compound & space group & case & functional & result \\
\hline
MnNi3Zn2 & P-3m1 & - & MACE-MPA-0 (machine-learned potential) & lowest optical phonon at the zone centre (negative if imaginary) 73.05 cm⁻¹ \\
TaSiTe & #129 & - & r2SCAN+D3(BJ) & energy of formation -0.44 eV per atom \\
Mg$_4$Pd$_3$In & #123 & Ag on the Mg site, 1/16 substitution & PBEsol & density of states within about 0.4 eV of the Fermi level 0.332 states/eV per atom \\
SrNb6Sn6 & P6/mmm & - & rSCAN & density of states within about 0.4 eV of the Fermi level 0.521 states/eV per atom \\